Within LDA, the (100) surface of Pb$_4$GeTe$_5$ (I4, no. 79) (15.0 Å film) is found to have a calculated direct band gap of 0.954 eV.

Within r²SCAN, V2CuNi5 (Cmmm) is found to have a calculated E$_{gap}$ of 0.00 eV.